{"formula": "Ag2MnTeO6", "sg": "Imma", "xc": "r²SCAN+U+rVV10", "volume [Å³ per atom]": 12}
{"formula": "Ni7Pd (111)", "sg": "Fm-3m", "xc": "r2SCAN", "surface energy [J/m²]": 1.9}